ZrNbAl₆ in #65 | DFT (r2SCAN) | formation enthalpy: -0.48 eV/atom
ScInGaN₃ in #156 | hybrid DFT (HSE06) | computed lowest direct band-gap energy E_dir: 2.889 eV
Pd₂CuGa in #123 | DFT-LDA | formation enthalpy: -0.48 eV/atom
YAg₂Zn₂ in #139, (110) in-plane biaxial strain of +2.4% | PET-OMat-S (machine-learned potential) | softest optical mode frequency at q = 0 (negative if unstable): 77.03 1/cm
SnSe in P3m1, on the lattice of SnS | DFT-LDA (remark: doubtful: it relaxed to a cell whose proportions differ from the given one's by over 8%) | DOS near EF (about ±0.2 eV): 0.197 states/eV per atom | Fermi-surface average of vF: 8.205 10⁵ m/s
Nb₂GaC MAX phase in #194, (112̄0) in-plane biaxial strain of -1.2% | DFT (PBEsol) | DOS near EF (about ±0.2 eV): 0.426 states/eV per atom | strain energy: 4.743 meV atom⁻¹ | mean in-plane stress σ∥ (positive = tensile): -4.572 GPa
YIn₂AlN₄ in #65 | hybrid DFT (HSE06) | volume per atom: 11.9 Å3/atom
AcTlSe2 in R-3m | DFT (PBEsol) | Debye temperature from elastic constants: 165.3 K
Sc₂GaN₃ in #63 | DFT (r2SCAN) | computed electronic band gap: 1.06 eV
NaIn₂I₃ in #71, (010) in-plane biaxial strain of -4.5% | DFT-LDA (remark: doubtful) | orientationally averaged electronic relative permittivity εr,∞: 8.095 | orientationally averaged refractive index in the long-wavelength limit: 2.845
Ti₃ZnN₂ in #194 | r2SCAN+D3(BJ) | computed electronic band gap: 0.00 eV
AgZnAlS3 in Cm | DFT (PBEsol) (remark: without LO-TO splitting) | maximum zone-center phonon frequency (no LO-TO splitting): 471 1/cm
FrScO₂ in #194 | PET-MAD-S 1.6 (machine-learned potential) (remark: without LO-TO splitting) | maximum zone-center phonon frequency (no LO-TO splitting): 511 1/cm
W₃Se₂Te₄ in #187, -2.4% [0001] uniaxial strain | rVV10 (remark: without LO-TO splitting) | maximum zone-center phonon frequency (no LO-TO splitting): 273 1/cm
Ag2ZnGeSeTe3 in Cm | hybrid DFT (HSE06) (remark: doubtful) | computed electronic band gap: 0.38 eV
GaAl₂PBi₂ in #156 | HSEsol | computed electronic band gap: 0.00 eV